Simulation summary

ωB97X-D3(BJ) gives the gas-phase protolysis Ir(CH2CHCHCH2)Cp + HI → Ir(CH2CHCHCH2)I + CpH an activation entropy at 298 K and 1 bar (from separated reactants, singlet path) of -140.5 J/(mol K) and a zero-point contribution to the activation enthalpy (from separated reactants, singlet path) of 10.2 kJ/mol.

ωB97X-D3(BJ) (ωB97X-V for some structures) predicts that the gas-phase oxygen transfer Co(CH2CHCH2)(CO)2 + N2O → CoO(CH2CHCH2)(CO)2 + N2 (remark: spin-contaminated) has an activation entropy at 298 K and 1 bar (from separated reactants, singlet path) of -133.9 J/(mol K) and a zero-point contribution to the activation enthalpy (from separated reactants, singlet path) of -9.8 kJ/mol.